Calculated properties

PET-OMAD-S (machine-learned potential) predicts that the (110) surface of tetragonal tungsten monoboride (film 4.4 angstroms in thickness) has a specific surface energy of 2.67 J/m².
As measured, Fe (Im-3m) has a mean surface energy of 1.95 J/m² (in ultra high vacuum or helium). DFT-PBE gives the (110) surface of bcc elemental iron (film 5.9 angstroms in thickness) (remark: doubtful: it includes the strain energy of another functional's geometry) a specific surface energy of 2.52 J/m².